Calculated properties

gaseous triisopropoxooxovanadium (VO(OiPr)3), C atom (bonded to H, O and 2 C; one of 3 alike), isolated molecule by RPBE ΔSCF on r2SCAN+rVV10 geometries (remark: its lab check passed, but lacked some of these elements) → E_B(C 1s) (E_vac = 0, calibrated to one experimental line) 291.82 eV, E_B(C 1s) − E_B(C 1s of C bonded to 4 H in gas-phase CH4) 0.98 eV
solid In(C15H27P2) (C15H27P2 has SMILES CC(C)(C)c1pc(C(C)(C)C)c(C(C)(C)C)[p-]1), molecular crystal, space group P-1, 2 formula units per primitive cell, an ordered model of a disordered crystal by rev-vdW-DF2 → dens. 1.520 g/cm³
Ta2Si [I4/mcm], Ta on Si's site by RPBE + dilute-defect thermodynamics (remark: not checked against measurements) → E_f,eff (low T, stoichiometric composition) 3.31 eV
free-standing (011) slab of polar orthorhombic (Pca21) HfO2 with 8 cation layers, polar axis c, with 1 × (NH2⁻ added on the positive face and H⁺ added on the negative face) per 37 Å² cell by r2SCAN+rVV10 (remark: not checked against measurements) → tensile surface stress along the 5.22 Å in-plane lattice vector (compression negative) -0.29 N/m, transverse surface stress (90° to the 5.22 Å cell axis, tensile > 0) 4.16 N/m, magnitude of the surface shear stress along the 5.22 Å cell edge 0.08 N/m
bare W(110), reaction Hf(NMe2)4 → C8H23HfN4* + H* (by C-H scission; Hf(NMe2)4 = tetrakis(dimethylamido)hafnium) at a full inhibitor layer of 1-hexyne (bound by BuCCH → C6H9* + ½ H2; 5.4 per nm²), less one molecule per cell,, 1.48 nm² cell, gas at 10 Pa by transition-state theory on optB88-vdW//r2SCAN+rVV10 (remark: not checked against measurements; a product has no bond to the surface, and might desorb; with estimated vibrations) → lg(k_rev/s⁻¹), T = 250 °C 4.0
monoclinic zirconia [P21/c, monoclinic], lead incorporated on the zirconium sublattice, in its lowest form at each charge by DD-r2SCAN (remark: the supercell may bias an open shell's anisotropy; not checked against measurements) → sensitivity of the defect formation energy to biaxial tensile strain in the (001) plane, charge state +1, electron chemical potential at the VBM -44 meV/%, strain sensitivity of the charged-state formation energy at the VBM, q = +1, uniaxial tensile stress along [100], signed per unit tensile strain -5 meV/%
polar orthorhombic ZrO2 (space group Pca2_1) with 6.25% of the cations replaced by In and 6.25% by Nb, stress-free, one quasi-random Zr28In2Nb2O64 cell, single domain, axis 1 the long one and 3 along the polarization as counted from fluorite by r2SCAN+rVV10 (remark: not checked against measurements) → elastic tensor component C44 85 GPa, elastic tensor component C55 84 GPa, elastic tensor component C66 121 GPa
a 4-atom Mn cluster on bare AlN(10-10), unreacted with the surface by rev-vdW-DF2 (remark: the same calculation in r2SCAN+rVV10 missed its lab check; its magnetic state differs between methods; the flat form isn't level) → energy of the heaped or upright form less the flat-lying form 0.59 eV
alpha-quartz silica [P3221, trigonal], mercury incorporated on the silicon sublattice, net spin 0 μB at charge 0 and 1 μB at charge -1, in a metastable form at charge 0 by HISS (remark: this method missed its lab check) → trap level E_t − E_v (0/1-) 2.95 eV, trap depth E_c − E_t (0/1-) 6.02 eV
reaction MoCl* + H* → Mo* + HCl* on Mo/N-terminated β-Mo2N(001) by rev-vdW-DF2 (remark: this method missed its lab check) → activation barrier from reactants adsorbed at infinite separation 2.88 eV
bond scission in cyclo[C(C(C)(CH2))CCHC(CH3)(O)CHCH]* that forms cyclo[C(C(C)(CH2))CCC(CH3)(O)CHCH]* and an adatom of H on Ru(10-11) by RPBE//rev-vdW-DF2 (remark: not checked against measurements) → ΔE_rxn (species adsorbed separately) -0.10 eV
amorphous In-Ga-Zn oxide (In:Ga:Zn = 4:2:3), Ga atom (bonded to 4 O at 1.84 to 1.89 Å), defect-free, quenched sample 1 by r2SCAN with semicore states (remark: such values missed their lab check; a learned potential made the glass) → ⁷¹Ga quadrupolar coupling constant C_Q -19.8 MHz
aqueous-phase attack of the OH⁻ ion that cleaves the Si–N bond of Si(OH)3-NH2 (a cluster representing silicon nitride), 4 further explicit waters, etchant at 1 mol/L, associative path by r2SCAN-D4/SMD//B3LYP-D4 (remark: this method missed its lab check; in ωB97M-V/SMD it lies below a neighboring minimum, so is no barrier from that side) → relative Gibbs energy of the third transition state (hydrogen transfer, 25 °C, separated reactants = 0) -10.2 kJ mol⁻¹
ReCoB [Pnma, orthorhombic], r2SCAN structure, axes b < a < c by hybrid DFT (HSE06) → ballistic-limit conductance per cross-sectional area, current crossing the (111) plane 0.570 ×10¹⁵ S/m²
gas-phase reaction In(iBu)3 → InH(iBu)2 + Me2C=CH2 by PBE0-D3(BJ) (remark: not checked against measurements) → enthalpy change of the reaction at 298 K 90.3 kJ mol⁻¹, molar reaction entropy Δ_rS_m at 298 K and 1 bar 166 J/(mol K)
reaction C2H2* → 2 CH* on Si-terminated tetragonal MoSi2(112) precovered with 7.3 Si per nm², 1.24 nm² cell by optB88-vdW//rev-vdW-DF2 (remark: the same calculation in rev-vdW-DF2 missed its lab check on clean surfaces' barriers; the surface itself rearranges; the layer rearranges into a lower form than its reference; the barrier may be too high, as the path starts above the reactants' lowest state; counts from the reactant's rearranged layer; the top may be too high, as its layer is in a higher form than the reactant's; the search may have missed a lower arrangement of the layer) → activation energy from the adsorbed reactant 1.97 eV